Simulation summary

Calculations on CdZn5STe3Se2 in Pm (on the lattice of MgZn5STe3Se2) with M08-HX yield a calculated band-gap energy of 4.07 eV.